Simulation summary

* MgZnO₂ (Pmc2₁, #26), silicon at the oxygen position, ordered alloy structure, 2a position with a local environment of 2 Mg and 2 Zn, site–neighbour distances averaging 1.98 Å: r2SCAN meta-GGA (remark: this charge state isn't settled) QTAIM charge of the Si atom with the defect in the 0 charge state 2.12 e
* rocksalt lead(II) selenide (Fm3̄m, #225), silicon at the selenium position: r²SCAN+rVV10 (remark: this charge state isn't settled) QTAIM charge of the Si atom with the defect in the +4 charge state 0.91 e, QTAIM charge of the Si atom with the defect in the -2 charge state -0.80 e
* Al₈SbAs₇ (F4̄3m, #216), interstitial silicon, alloy with ordered site occupancies: r2SCAN meta-GGA QTAIM charge of the Si atom with the defect in the +2 charge state 0.04 e, QTAIM charge of the Si atom with the defect in the +1 charge state -0.38 e, QTAIM charge of the Si atom with the defect in the 0 charge state 0.00 e